Simulation summary

amorphous indium zinc oxide with an atomic In:Zn ratio of 5:1, In atom (bonded to 5 O; 2.82 Å from the defect) at interstitial H (charge +1; as a hydroxyl; nearest metals In at 2.6 Å, In at 2.7 Å, In at 2.8 Å, In at 2.9 Å and In at 3.1 Å)
functional: DFT-r2SCAN
remark: not checked against measurements; a learned potential made the glass; without the cell's charged background, about 0.2 eV higher per unit of positive charge; with the core hole its sign may differ
initial-state chemical shift of the In 1s binding energy from its mean in the defect-free film: -0.08 eV
In 1s binding energy shift without final-state effects, relative to the same atom in the absence of the defect: 0.11 eV

aqueous conversion of [Ru(C2H7NO)(OH)(H2O)4]⁺ (octahedral, singlet, ligand bound by 1 amine N, protonated at alcohol O) to [Ru(C2H6NO)(H2O)4]⁺ (octahedral, singlet, ligand bound by 1 alcohol O and 1 amine N), balanced by liquid water; ligand, in any protonation state: ethanolamine
functional: ωB97M-V/SMD//B3LYP-D4 with no outer waters
remark: not checked against measurements
standard Gibbs energy change (ΔG°, 25 °C): -9.8 kJ mol⁻¹

reaction Ti(N(CH3)2)2Cl2(g) + 8 SiH2I2(g) → TiSi2(s) + 4 SiI4(g) + 2 CH3NCH2(g) + 2 SiH3Cl(g) + 6 H2(g)
functional: rev-vdW-DF2
remark: this method missed its lab check, putting depositions too far uphill
electronic contribution to the reaction energy: 2.60 eV
thermodynamic driving force as ΔG of reaction at 200 °C, each gas at 1 bar: -0.08 eV
thermodynamic driving force as ΔG of reaction at 300 °C, each gas at 1 bar: -0.53 eV
thermodynamic driving force as ΔG of reaction at 400 °C, each gas at 1 bar: -1.00 eV

aqueous species Sc(C₃H₂O₄)₂(H₂O)₂⁻, octahedral, singlet, ligand bound by 4 carboxyl O; ligand, in any protonation state: malonate
functional: ωB97M-V/SMD//B3LYP-D4 with no outer waters
net atomic charge of scandium from intrinsic atomic orbitals: 1.38 e
mean intrinsic atomic orbital charge per malonate ligand: -1.37 e
⟨q_IAO⟩ of the H₂O ligands: 0.18 e
highest IAO charge on any H atom: 0.442 e

bare hex-La₂O₃(0001), ordered monolayer of the phosphonic acid C6H7O3P (R-PO(OH)2 → RPO3H* + H*, R = phenyl, H* on a surface anion), areal density 3.74 nm⁻², 2-molecule supercell
functional: optB88-vdW on rev-vdW-DF2 geometries
remark: not checked against measurements; protons moved, so the layer isn't quite the equation's product; includes a rearrangement of the surface
energy of reaction per attached molecule starting from the unfunctionalised substrate and the gas (negative if downhill): -4.07 eV

cubic Y2O3 in Ia-3, N on O's site next to N on O's site, charge +3, spin 1/2, about C1 symmetry, nucleus: Y with 4 O at 2.15 to 2.19 Å and 2 N at 2.42 Å, 2.42 Å from the atom with the most spin
functional: r2SCAN on HSE06 geometries
Voronoi spin population of the atom: 0.046 electrons

aminated m-HfO₂(001) (3.8 μ-NH₂ nm⁻², 3.8 μ-OH nm⁻²), C atom (bonded to O and 2 C, and to N of the surface) of intact adsorbed hexafluoroacetylacetone (enol), at a coverage of 0.95/nm²
functional: HSE06 ΔSCF on r2SCAN+rVV10 geometries
remark: not checked against measurements; the surface is metastable, as it has a lower form; at best metastable, as a reacted form is lower; a bond of the surface opens
C 1s core-electron binding energy (CEBE) shift relative to C attached to O and 2 C in hexafluoroacetylacetone vapor, with heavy neighbors 1.23, 1.43 and 1.54 Å away: -2.18 eV

a-InGaZnO₄ (cooling rate 270 K/ps), O atom (bonded to 2 In and 2 Ga; to 2 In, 1 Ga and 1 Zn without the defect; 3.94 Å from the defect) at an O vacancy with one H 3.0 Å away (charge -1; as H on metal; the missing O was bonded to 1 In, 1 Ga and 1 Zn; the metals nearest to the vacant site are Zn at 1.6 Å, In at 2.0 Å, Ga at 2.5 Å, Zn at 3.1 Å and Zn at 3.5 Å)
functional: DFT-r2SCAN
remark: such values missed their lab check; a learned potential made the glass; it may ionize in a larger cell; metals trap two of the electrons, and in HSE06 such forms are almost never as stable as charge +1; includes a lasting rearrangement of the glass
¹⁷O quadrupolar coupling constant C_Q: 1.30 MHz
quadrupolar asymmetry parameter η_Q: 0.88